Calculated properties

single gas-phase pair of neutral Si and Sn atoms, lowest-energy electronic solution found, vs. two non-interacting atoms by scalar-relativistic MP2 (remark: not checked against measurements; the basis may hold a barely bound electron too tightly) → E<sub>int</sub> at R = 0.45 Å 1772.4 eV
SiO<sub>2</sub> on (1-100)-oriented SiC (4H polytype), Si atom (bonded to 4 O at 1.61 to 1.62 Å; 4.6 Å into the amorphous SiO2 from the interface) in a stack by r2SCAN ΔSCF on HSE06 geometries (remark: atoms' shifts narrowly missed their lab check; one small model of the interface; the frozen core made Si's shifts 12% too large in test molecules; includes this model's interface dipole) → silicon 2p binding energy minus its average over the interior of the 4H-SiC 2.55 eV
Si-doped polar orthorhombic (Pca2_1) HfO<sub>2</sub> with Si on 3.12% of the cation sites and uncompensated vacancies on 1.56% of the O sites, fully relaxed, single Hf<sub>31</sub>SiO<sub>63</sub> SQS by LDA (remark: not checked against measurements) → ⟨ε^S⟩, static relative permittivity 21.5, mean electronic dielectric constant 5.42, static dielectric constant along the long a axis at fixed strain 19.1, b-axis static k value at fixed strain 23.6, static relative permittivity ε<sub>r</sub> along the polar c-axis at constant strain 21.9
adsorbed HF on clean CoSi<sub>2</sub>(111) with a Si–Co–Si triple layer as the outermost layer, undissociated, 0.91 molecules/nm² by r2SCAN+rVV10 → shortest nonbonded H···Co distance between adsorbate H and surface Co 2.56 Å, largest change in F–H bond distance upon adsorption 0.015 Å
perovskite SrTiO<sub>3</sub> with 2 Gd substituting for Sr and 1 Sr vacancy per 4 formula units, most favorable arrangement found, cell and ions relaxed, space group Pm, pseudo-cubic axes with a ≤ b ≤ c, monodomain fixed-strain response at 0 K by LDA (remark: the same calculation in r2SCAN+rVV10 missed its lab check; the cell is polar, so this may be a frozen ferroelectric's response; omits the quantum motion that keeps real SrTiO3 non-polar) → c-axis large-signal dielectric constant κ for a ±1 MV/cm field swing 68.0, induced polarisation along the c axis at 1 MV/cm 5.93 μC/cm2, charged energy density for a c-axis field of 1 MV/cm 2.90 J/cm³
amorphous SiO<sub>2</sub> with 4.1 OH/nm², reaction O-H* + Hf(MeCp)2Me(OMe) → O-Hf(MeCp)2Me* + MeOH (Hf(MeCp)2Me(OMe) = methoxo(methyl)bis(methylcyclopentadienyl)hafnium), simulation cell cross-section 1.45 nm² by rev-vdW-DF2//r2SCAN+rVV10 (remark: not checked against measurements; one patch of a glass that a learned potential made; the reference surface relaxed to a lower form; the slab has a lower form) → reaction energy to the adsorbed products, relative to the separated reactants -1.04 eV, reaction energy including product desorption, relative to the separated reactants -0.98 eV, desorption energy E<sub>des</sub> of the gas-phase product 0.06 eV
GaN(0001) slab with its topmost Ga atoms present as 75% Ga–OH and 25% Ga–H<sub>2</sub>O, band of the scissor of OH2 bonded to Ga (the higher in wavenumber of 2 such; one mode per cell), supercell cross-section 1.0 nm² by r2SCAN+rVV10 (remark: not checked against measurements; the slab has an unscreened polarization field) → absolute IR intensity A per cell (E-field perpendicular to the surface) 8.3 km/mol
3C-SiC (F-43m), Li<sub>i</sub> center, in the q = +1 charge state by r2SCAN → on-site IFC of Li (isotropic) 14.7 eV/Å²
reaction WH2(Cp)* → WH2* + (Cp)* on W(110) by harmonic transition-state theory on optB88-vdW//rev-vdW-DF2 (remark: the same calculation in rev-vdW-DF2 missed its lab check on barriers; DFT didn't follow the whole path) → log10 of the forward rate constant in s⁻¹ at 200 °C -3.7, log10 of the forward rate constant in s⁻¹ at 300 °C -1.1, log10 of the forward rate constant in s⁻¹ at 400 °C 0.8, log10 of the reverse rate constant in s⁻¹ at 300 °C, per site at unit coverages 0.5
Al<sub>0.75</sub>Sc<sub>0.25</sub>N (wurtzite), Hf content 6.25% of cation sites, compensating cation vacancies 2.08% of cation sites, (0001) growth plane, -1% biaxial strain, disorder represented by a single quasi-random Al<sub>32</sub>Sc<sub>12</sub>Hf<sub>3</sub>N<sub>48</sub> supercell by PBEsol (remark: the same calculation in r2SCAN+rVV10 missed its lab check) → electromechanical coupling factor kt² 20.4 %
amorphous InGaZnO<sub>4</sub>, O atom (neighbours Zn at 1.95 Å (which has 4 O), Ga at 1.95 Å (5 O), In at 2.15 Å (5 O), Zn at 2.22 Å (4 O); 2.44 Å from the defect) at interstitial H (charge 0; as H on metal; nearest metals Zn at 1.6 Å, In at 2.0 Å, Zn at 2.5 Å, Zn at 2.7 Å and Ga at 3.0 Å) by HSE06 on r2SCAN geometries (remark: a learned potential made the glass; the structure isn't a minimum in HSE06; this form is never the stable one in HSE06) → isotropic component of the ¹⁷O hyperfine tensor -32.8 MHz, smallest-magnitude principal component of the oxygen-17 hyperfine interaction -12.2 MHz, intermediate-magnitude principal component of the oxygen-17 hyperfine interaction -12.5 MHz, principal value of A(¹⁷O) with the largest magnitude -73.8 MHz
Si(111), each top Si atom capped by one H, after adsorption of 2.6 HF nm⁻², reaction HF(g) → HF(surface, split or whole), 1.15 nm^2 surface supercell by r2SCAN+rVV10 (remark: this method missed its lab check on metals; a rebuilt layer, which a real surface needn't reach) → average ΔE of reaction over the coverage range from zero to the present coverage -1.14 eV, incremental reaction energy, averaged from 1.7 per nm² up to this coverage -1.60 eV
tetragonal BaTiO<sub>3</sub>, As<sub>Ba</sub> center by r2SCAN with HSE06 band edges (remark: the perfect host is probably unstable at 0 K; the host's gap is unsure) → charge-state transition level (1+/2+) referenced to the VBM 0.62 eV, charge-state transition level (1+/2+) under the CBM 2.69 eV
an O vacancy near the interface of amorphous Al2O3 on amorphous SiO2, 2.6 Å into the amorphous Al2O3 from interface 1, at a site bonded to 3 Al by r2SCAN (remark: one site in one model; a nearby site is lower; a lower state of another sort isn't counted; not converged with the cell's size; a lower structure may be missing; the same calculation in HSE06 missed its lab check) → disproportionation energy U_eff for 2 D^q → D^(q+1) + D^(q−1), q = +1 1.19 eV
N on O's site in amorphous In-Ga oxide (In:Ga = 1:5), at an O site originally bonded to Ga at 1.82 Å, Ga at 1.85 Å, In at 2.13 Å, Fermi level at the conduction band minimum, against ½N2 and ½O2 by HSE06 (relaxed in HSE06) (remark: a learned potential made the glass; not checked against measurements, and a related check on crystals missed; one site in one model) → formation energy in charge state +1 6.26 eV, formation energy in charge state 0 4.68 eV, formation energy in charge state -1 3.58 eV
an adlayer of CH on Si-terminated MnP-type RhSi(011) (axes b < a < c), 1.58 nm² cell by optB88-vdW//rev-vdW-DF2 (remark: not checked against measurements; the surface itself rearranges) → average formation energy per adsorbate at a coverage of 2.5 nm⁻², relative to gas-phase CH<sub>4</sub> and H<sub>2</sub> 1.92 eV, average formation energy per adsorbate at a coverage of 5.1 nm⁻², relative to gas-phase CH<sub>4</sub> and H<sub>2</sub> 1.86 eV, average formation energy per adsorbate at a coverage of 7.6 nm⁻², relative to gas-phase CH<sub>4</sub> and H<sub>2</sub> 1.83 eV, average formation energy per adsorbate at a coverage of 10.1 nm⁻², relative to gas-phase CH<sub>4</sub> and H<sub>2</sub> 1.93 eV, average formation energy per adsorbate at a coverage of 10.7 nm⁻², relative to gas-phase CH<sub>4</sub> and H<sub>2</sub> 1.95 eV, average formation energy per adsorbate at a coverage of 11.4 nm⁻², relative to gas-phase CH<sub>4</sub> and H<sub>2</sub> 2.00 eV
SiF<sub>4</sub> adsorbed at the fluorinated (-111) face of monoclinic HfO<sub>2</sub>, 18.3 F per square nanometre, undissociated, 0.76 molecules/nm² by HSE06-D3//r2SCAN+rVV10 (remark: not checked against measurements; the surface is metastable, as it has a lower form) → adsorption energy (negative if bound) -0.41 eV
third transition state in the aqueous cleavage of the Sn-O bond of Sn(OH)3-OZn(OH)(H2O)2 (a cluster model of an oxide of In, Ga, Zn or Sn, such as IGZO or ITO) by HF with H3O⁺, 3 further explicit waters, etchant at 1 mol/L, its parts already together, a path on which the metal first binds the new group; at this point: Sn-O breaks by ωB97M-V/SMD//B3LYP-D4 → Wiberg bond index of the Sn–O bond to the leaving group 0.04, IAO-derived charge of the tin center 2.00 e, charge of the departing O atom in the intrinsic atomic orbital basis -0.82 e
YVB4 (Pbam), r2SCAN structure, axes c < a < b by r2SCAN + spin-orbit coupling + Boltzmann transport with a constant mean free path (remark: the same calculation in r2SCAN missed its lab check; so anisotropic that a polycrystal's value can lie far from the mean) → 295 K Hall concentration (unsigned, from the mean Hall coefficient) 0.660 ×10²² cm⁻³, μ<sub>H</sub>/λ at 295 K (mean free path λ in nm) 2.18 cm2/V·s
single Cu adatom on the Mo(110) surface whose outermost layer is one-quarter Zr by transition-state theory on RPBE with r2SCAN+rVV10's prefactor (remark: not checked against measurements; the added element's arrangement is assumed) → site-to-site jump frequency per path along the easiest direction at 25 °C 1500 s⁻¹, site-to-site jump frequency per path along the easiest direction at 100 °C 110000 s⁻¹, site-to-site jump frequency per path along the easiest direction at 250 °C 1.5e+07 s⁻¹, site-to-site jump frequency per path along the easiest direction at 400 °C 2.3e+08 s⁻¹
bare alpha-Al<sub>2</sub>O<sub>3</sub> (0001), Hf atom (in Cl3Hf; bonded to 3 Cl, and to 3 O of the surface) of the adsorbed product of the step HfCl4 → HfCl3* + Cl*, at a coverage of 0.73/nm² by PBEsol ΔSCF on r2SCAN+rVV10 geometries (remark: not checked against measurements; the product may have lower forms; less sure for a transition metal in a compound) → Hf 4f7/2 chemical shift referenced to the hafnium atom bonded to 4 Cl in the free HfCl<sub>4</sub> molecule -1.88 eV
a free-standing (100) film of 6 cation layers cut from polar orthorhombic (Pca21) Hf0.5Zr0.5O2, polar axis c, Hf and Zr in alternate planes, at +1.5% biaxial strain, bare by r2SCAN+rVV10 (remark: not checked against measurements; it may have no barrier to the lower form; only metastable) → interplanar spacing of cation planes 1 and 2, indexed from the surface the polarization points toward 2.628 Å, interplanar spacing of cation planes 2 and 3, indexed from the surface the polarization points toward 2.624 Å, interplanar spacing of cation planes 3 and 4, indexed from the surface the polarization points toward 2.616 Å, interplanar spacing of cation planes 4 and 5, indexed from the surface the polarization points toward 2.624 Å, interplanar spacing of cation planes 5 and 6, indexed from the surface the polarization points toward 2.635 Å
S substituting for Ni at the coincidence interface of NiAl(110) with Si-terminated 3C-SiC(111), one solute atom per 1.16 nm², matched at 10:14 surface cells, rotated by 10.9°, SiC strained by 1.4% and -0.6% by RPBE (remark: the same calculation in r2SCAN missed its lab check; an idealized interface, with no sites tried inside the SiC; includes a transfer of charge that parted faces wouldn't have) → Δ(2γ_int) per solute atom in the Rice-Wang model, solute on the SiC fracture surface (negative = embrittling) -1.65 eV
LiTaO<sub>3</sub> (R3c), LiNbO<sub>3</sub>-type crystal, [1-100] shear loading on (0001), cell otherwise free to relax by r2SCAN → shear component of the Cauchy stress at an imposed shear strain of 15.8% 8.39 GPa, shear component of the Cauchy stress at an imposed shear strain of 17.5% 7.87 GPa